DFT results

La2H5 (space group P4/mmm) by r2SCAN+rVV10 => formation energy -0.7 eV per atom
SrPb3GeSe5 (space group R3m) by r2SCAN+rVV10 => formation energy -0.9 eV per atom